CaPbGeO4 (Fdd2)
functional: SevenNet-0 (machine-learned potential)
cell volume per atom: 15.6 A^3/atom